We ran r2SCAN+rVV10 on the reaction Mg-O + H2 → Mg-H + H-O of one molecule with one Mg-O bond in MgSiO3 (amorphous) (at one 2.01 Å bond picked for a low transition state, with the attacked Mg bonded to 4 O, and the leaving O to 1 Si and 3 Mg at angles of 88°, 91° and 122° to the bond, with the molecule beside it, before it reacts) (remark: a learned potential made the glass) and found that its r(Mg_attacked–O_leaving) is 2.01 Å, its internuclear distance r between the target magnesium and the molecule's hydrogen atom that attacks it is 2.10 Å, its d(H_attacking–H_transferred) is 0.75 Å and its distance between the leaving O and the transferred H is 3.40 Å.